crystal  symmetry  case  theory  remark  defect formation enthalpy ΔHf [eV]
monoclinic KNaIn2I4  P2/m, #10  neutral Ar_i, 32-atom supercell, referenced to the pure elements  r²SCAN  -  0.74
In4GaAl3P8  Cm  neutral P-on-In antisite (site 2 of 3), 32-atom cell, from the pure elements  HSE  doubtful: it includes the strain energy of another functional's geometry  2.61
hexagonal Hf4AlC2Se  P-6m2, #187  neutral V_Se, 32-atom supercell, referenced to the pure elements  SCAN  doubtful: it includes the strain energy of another functional's geometry  3.71
Ba2FeTaO6  Fm-3m  neutral Ta vacancy, 40-atom cell, from the pure elements  r²SCAN+rVV10  not the ground state  12.73
rhombohedral Ca2SbAt  R-3m, #166  neutral V_At, 28-atom supercell, referenced to the pure elements  GGA-PBEsol  -  3.34
tetragonal Al7P2As5  I-4m2, #119  neutral P_i, 70-atom supercell, referenced to the pure elements  GGA-PBEsol  -  2.68
orthorhombic AlSi2O6  C222, #21  neutral V_Al, 36-atom supercell, referenced to the pure elements  r²SCAN  -  16.22
W3ReS4Se4  Pmm2  neutral S-on-Se antisite (site 2 of 2), 24-atom cell, from the pure elements  r²SCAN+rVV10  -  -0.60
rhombohedral Y5Zr3N8  R-3m, #166  neutral V_N (next to 4 Y and 2 Zr), 32-atom supercell, referenced to the pure elements  r²SCAN  -  4.41
monoclinic Sc3ZrO  Cm, #8  neutral V_Zr (12-fold site), 30-atom supercell, referenced to the pure elements  PET-OMAD-S (machine-learned potential)  -  1.84
monoclinic Y2InAlN4  Pm, #6  neutral V_Al, 32-atom supercell, referenced to the pure elements  GGA-PBEsol  -  7.89
tetragonal LaCu3Ga4  P4/mmm, #123  neutral H_i, 32-atom supercell, referenced to the pure elements  r²SCAN  -  -0.26
tetragonal Zn5S2SeTe2  I-4m2, #119  neutral Se_i, 30-atom supercell, referenced to the pure elements  GGA-PBEsol  -  1.56
monoclinic Mg3CdZn2S6  Cm, #8  neutral Cd_Zn (site 2 of 2), 36-atom supercell, referenced to the pure elements  LDA  doubtful: it includes the strain energy of another functional's geometry  0.22
monoclinic Mn2Fe3Co4Ni3  Cm, #8  neutral Ni_Fe (next to 5 Co, 6 Fe and 1 Ni), 36-atom supercell, referenced to the pure elements  PET-OMat-S (machine-learned potential)  -  -0.27
Sn2Ge2SSe7  P3m1  neutral Sn interstitial, 36-atom cell, from the pure elements  PBEsol+D3(BJ)  doubtful: it includes the strain energy of another functional's geometry  -0.67